{"compound": "4H-silicon carbide", "system": "input structure: variant 1 in space group P63mc", "method": "MACE-MPA-0 (machine-learned potential)", "energy relative to the R3m phase [meV atom⁻¹]": 1.40}